PBE0-D3(BJ) on r2SCAN+rVV10 geometries run on borophosphosilicate glass with three B and two P to 14 Si (modelled as Si28B6P4O75), reaction P=O + NH3 → P(NH2)-OH of one molecule with one P=O bond, at one 1.45 Å bond picked as typical, with the attacked P bonded to O at 1.45, O at 1.56, O at 1.57 and O at 1.58 Å, and the double bond's O to 1 P (remark: the glass is a bond-switching model) finished: calculated zone-center band gap of the bare supercell before adding the molecule = 7.63 eV, calculated Γ–Γ gap of the periodic cell at the reactant-complex geometry = 6.60 eV, calculated Eg (Γ point, TS) = 6.97 eV, calculated Γ-point band gap of the product supercell = 6.83 eV
PBE0-D3(BJ) on r2SCAN+rVV10 geometries run on amorphous Si4O5N2, reaction Si-N + NH3 → Si-NH2 + H-N of one molecule with one Si-N bond, at one 1.84 Å bond picked for a low transition state and for a low product, with the attacked Si bonded to 3 O and 1 N, and the leaving N to 3 Si at angles of 110° and 142° to the bond (remark: a learned potential made the glass; the molecule falls apart with no barrier) finished: calculated Γ-point band gap of the product supercell = 6.41 eV
PBE0-D3(BJ) on r2SCAN+rVV10 geometries run on porous methylated silica glass (SiCOH) containing two CH3 groups per three Si (modeled by Si₂₇C₁₈O₄₅H₅₄), reaction Si-CH3 + H2O → Si-OH + CH4 of one molecule with one Si-CH3 bond, attack on Si bonded to 3 O and 1 C, cleaving one typical 1.84 Å bond to C that carries 3 H and 1 Si, at 110°, 111° and 111° to that bond (remark: the glass is a bond-switching model) finished: calculated zone-center band gap of the bare supercell before adding the molecule = 7.70 eV, calculated Γ–Γ gap of the periodic cell at the reactant-complex geometry = 7.60 eV, calculated Eg (Γ point, TS) = 7.30 eV, calculated Γ-point band gap of the product supercell = 7.73 eV
PBE0-D3(BJ) on r2SCAN+rVV10 geometries run on densified amorphous SiO2, reaction Si-O + H2O → Si-OH + H-O of one molecule with one Si-O bond, at one 1.62 Å bond picked as typical, with the attacked Si bonded to 4 O, and the leaving O to 2 Si at an angle of 137° to the bond (remark: the glass is a bond-switching model; the attacked bond doesn't fully break) finished: calculated Eg (Γ point, TS) = 7.50 eV, calculated Γ-point band gap of the product supercell = 8.05 eV
r2SCAN+rVV10 run on amorphous Y2O3, reaction Y-O + HF → Y-F + H-O of one molecule with one Y-O bond, at one 3.91 Å bond picked for a low transition state, with the attacked Y bonded to 5 O, and the leaving O to 3 Y at angles of 81°, 89° and 136° to the bond (remark: a learned potential made the glass) finished: calculated zone-center band gap of the bare supercell before adding the molecule = 4.19 eV
r2SCAN+rVV10 run on hydrogenated amorphous silicon carbonitride (a-SiCN:H, 39 at.% H, Si₃₆N₂₂C₂₈H₅₄ cell), reaction Si-C + H2 → Si-H + H-C of one molecule with one Si-C bond, for a representative 1.89 Å bond between the Si under attack (bound to 1 N, 3 C) and the leaving-group C (bound to 4 Si, at 89°, 104° and 132° to the bond) (remark: the glass is a bond-switching model) finished: calculated zone-center band gap of the bare supercell before adding the molecule = 3.94 eV, calculated Γ–Γ gap of the periodic cell at the reactant-complex geometry = 3.98 eV, calculated Eg (Γ point, TS) = 3.62 eV, calculated Γ-point band gap of the product supercell = 3.66 eV
PBE0-D3(BJ) on r2SCAN+rVV10 geometries run on amorphous Zr₂Al₂O₇ network, reaction Zr-O + HF → Zr-F + H-O of one molecule with one Zr-O bond, breaking one 2.22 Å bond picked to give a low-energy product, where the target Zr has 7 bonds to O and the outgoing O has 3 to Zr, the breaking one meeting the others at 87° and 104° (remark: a learned potential made the glass) finished: calculated zone-center band gap of the bare supercell before adding the molecule = 6.20 eV
r2SCAN+rVV10 run on H-containing amorphous SiBCN (8 at.% H, simulated as Si₂₈B₂₄N₅₄C₈H₁₀), reaction Si-N + NH3 → Si-NH2 + H-N of one molecule with one Si-N bond, single typical site: bond length 1.75 Å, Si under attack with 4 N neighbors, departing N with 3 Si neighbors and angles to the bond of 99° and 125° (remark: the glass is a bond-switching model; this glass's gap and easiest reactions may be those of defects; the attacked bond doesn't fully break) finished: calculated Eg (Γ point, TS) = 2.19 eV
PBE0-D3(BJ) on r2SCAN+rVV10 geometries run on SiO₂ glass with six Si atoms per OH group (represented by Si₃₆O₇₅H₆), reaction Si-O + H2O → Si-OH + H-O of one molecule with one Si-O bond, for one 1.62 Å Si–O bond selected for low product energy, attacked Si coordinated by 4 O, leaving O by 2 Si, Si–O–Si angle 152° (remark: the glass is a bond-switching model) finished: calculated zone-center band gap of the bare supercell before adding the molecule = 8.32 eV, calculated Γ–Γ gap of the periodic cell at the reactant-complex geometry = 8.11 eV, calculated Eg (Γ point, TS) = 7.95 eV, calculated Γ-point band gap of the product supercell = 8.22 eV
PBE0-D3(BJ) on r2SCAN+rVV10 geometries run on H-containing amorphous SiOCN (11 at.% H, simulated as Si₄₀O₄₀N₁₈C₁₀H₁₄), reaction Si-N + H2 → Si-H + H-N of one molecule with one Si-N bond, at a single typical bond 1.73 Å long, where the attacked Si has 2 Si–O, 1 Si–N and 1 Si–C bonds and the leaving N has 3 N–Si bonds, the reacting one at 116° and 118° to the others (remark: the glass is a bond-switching model; the attacked bond doesn't fully break) finished: calculated Eg (Γ point, TS) = 6.00 eV, calculated Γ-point band gap of the product supercell = 6.35 eV
r2SCAN+rVV10 run on silicon-rich hydrogenated amorphous silicon nitride (SiN:H) with 13% H (modelled as Si52N56H16), reaction Si-N + HF → Si-F + H-N of one molecule with one Si-N bond, at one 1.79 Å bond picked for a low product, with the attacked Si bonded to 3 N and 1 Si, and the leaving N to 3 Si at angles of 111° and 128° to the bond (remark: the glass is a bond-switching model) finished: calculated zone-center band gap of the bare supercell before adding the molecule = 2.65 eV, calculated Γ–Γ gap of the periodic cell at the reactant-complex geometry = 2.65 eV, calculated Γ-point band gap of the product supercell = 2.56 eV
PBE0-D3(BJ) on r2SCAN+rVV10 geometries run on amorphous HfSiO₄ network, reaction Hf-O + H2 → Hf-H + H-O of one molecule with one Hf-O bond, single typical site: bond length 2.06 Å, Hf under attack with 6 O neighbors, departing O with 3 Hf neighbors and angles to the bond of 111° and 115° (remark: a learned potential made the glass) finished: calculated zone-center band gap of the bare supercell before adding the molecule = 6.71 eV, calculated Γ–Γ gap of the periodic cell at the reactant-complex geometry = 6.72 eV
PBE0-D3(BJ) on r2SCAN+rVV10 geometries run on amorphous In₂O₃ network, reaction In-O + HF → In-F + H-O of one molecule with one In-O bond, breaking one 2.05 Å bond picked to give a low-energy product, where the target In has 5 bonds to O and the outgoing O has 3 to In, the breaking one meeting the others at 100° and 141° (remark: a learned potential made the glass; the molecule falls apart with no barrier; the attacked bond doesn't fully break) finished: calculated Γ-point band gap of the product supercell = 2.78 eV
PBE0-D3(BJ) on r2SCAN+rVV10 geometries run on a-SiC:H with 42 at.% H (modeled as Si₄₀C₄₄H₆₀), reaction Si-CH3 + HF → Si-F + CH4 of one molecule with one Si-CH3 bond, at one typical 1.88 Å bond of the attacked SiC4 unit, leaving-group C attached to 3 H and 1 Si, its other bonds at 106°, 108° and 120° to this one (remark: the glass is a bond-switching model) finished: calculated zone-center band gap of the bare supercell before adding the molecule = 4.47 eV, calculated Γ–Γ gap of the periodic cell at the reactant-complex geometry = 4.46 eV, calculated Eg (Γ point, TS) = 4.20 eV, calculated Γ-point band gap of the product supercell = 4.46 eV
PBE0-D3(BJ) on r2SCAN+rVV10 geometries run on H₁₂Si₁₀₈ model of a-Si:H with 10% H, reaction Si-Si + H2O → Si-OH + H-Si of one molecule with one Si-Si bond, at one representative 2.37 Å bond, attacked Si coordinated to 4 Si, leaving Si coordinated to 4 Si at 90°, 96° and 116° to that bond (remark: a learned potential made the glass) finished: calculated zone-center band gap of the bare supercell before adding the molecule = 2.33 eV, calculated Γ–Γ gap of the periodic cell at the reactant-complex geometry = 2.31 eV, calculated Γ-point band gap of the product supercell = 2.33 eV
PBE0-D3(BJ) on r2SCAN+rVV10 geometries run on amorphous Hf₂Si₂O₅N₂ network, reaction Hf-N + HF → Hf-F + H-N of one molecule with one Hf-N bond, scissile bond of 2.21 Å chosen to give a low-energy transition structure, attacked Hf center bearing 3 O and 4 N, departing N bearing 2 Si and 2 Hf, angled 94°, 94° and 142° from that bond (remark: a learned potential made the glass; the molecule splits at another bond first; the attacked bond doesn't fully break) finished: calculated Γ-point band gap of the product supercell = 4.73 eV
PBE0-D3(BJ) on r2SCAN+rVV10 geometries run on amorphous CaMgSi₂O₆ network, reaction Ca-O + H2O → Ca-OH + H-O of one molecule with one Ca-O bond, at one 2.45 Å bond picked for a low transition state and for a low product, with the attacked Ca bonded to 5 O, and the leaving O to 1 Si, 1 Mg and 1 Ca at angles of 98° and 137° to the bond (remark: a learned potential made the glass) finished: calculated zone-center band gap of the bare supercell before adding the molecule = 6.69 eV, calculated Γ–Γ gap of the periodic cell at the reactant-complex geometry = 6.66 eV, calculated Eg (Γ point, TS) = 6.65 eV, calculated Γ-point band gap of the product supercell = 6.60 eV
PBE0-D3(BJ) on r2SCAN+rVV10 geometries run on amorphous TiO2, reaction Ti-O + NH3 → Ti-NH2 + H-O of one molecule with one Ti-O bond, at one 1.92 Å bond picked for a low transition state, with the attacked Ti bonded to 5 O, and the leaving O to 3 Ti at angles of 105° and 114° to the bond (remark: a learned potential made the glass; the attacked bond doesn't fully break) finished: calculated Eg (Γ point, TS) = 4.34 eV, calculated Γ-point band gap of the product supercell = 4.43 eV
PBE0-D3(BJ) on r2SCAN+rVV10 geometries run on amorphous La2Si2O7, reaction Si-O + H2O → Si-OH + H-O of one molecule with one Si-O bond, at one 1.59 Å bond picked as typical, with the attacked Si bonded to 4 O, and the leaving O to 1 Si and 2 La at angles of 95° and 119° to the bond (remark: a learned potential made the glass) finished: calculated zone-center band gap of the bare supercell before adding the molecule = 6.59 eV, calculated Γ–Γ gap of the periodic cell at the reactant-complex geometry = 6.77 eV
r2SCAN+rVV10 run on amorphous Al₃O₃N network, reaction Al-N + H2O → Al-OH + H-N of one molecule with one Al-N bond, for a representative 1.82 Å bond between the Al under attack (bound to 2 O, 2 N) and the leaving-group N (bound to 4 Al, at 106°, 115° and 127° to the bond) (remark: a learned potential made the glass; the attacked bond doesn't fully break) finished: calculated Eg (Γ point, TS) = 3.98 eV, calculated Γ-point band gap of the product supercell = 3.89 eV
PBE0-D3(BJ) on r2SCAN+rVV10 geometries run on amorphous Ta₃N₅ network, reaction Ta-N + HF → Ta-F + H-N of one molecule with one Ta-N bond, breaking one 1.91 Å bond picked to give a low-energy product, where the target Ta has 4 bonds to N and the outgoing N has 3 to Ta, the breaking one meeting the others at 109° and 133° (remark: a learned potential made the glass; the molecule splits at another bond first; the attacked bond doesn't fully break) finished: calculated Γ-point band gap of the product supercell = 2.99 eV
PBE0-D3(BJ) on r2SCAN+rVV10 geometries run on amorphous InGaZnO₄ network, reaction In-O + H2O → In-OH + H-O of one molecule with one In-O bond, at one 2.27 Å bond picked as typical, with the attacked In bonded to 6 O, and the leaving O to 2 Ga, 1 Zn and 1 In at angles of 95°, 96° and 96° to the bond (remark: a learned potential made the glass; the attacked bond doesn't fully break; a higher saddle may lie on the way) finished: calculated Eg (Γ point, TS) = 3.30 eV
PBE0-D3(BJ) on r2SCAN+rVV10 geometries run on amorphous Y₂Si₂O₇ network, reaction Y-O + HF → Y-F + H-O of one molecule with one Y-O bond, at one 2.26 Å bond picked for a low transition state and for a low product, with the attacked Y bonded to 8 O, and the leaving O to 1 Si and 2 Y at angles of 98° and 141° to the bond (remark: a learned potential made the glass) finished: calculated zone-center band gap of the bare supercell before adding the molecule = 6.71 eV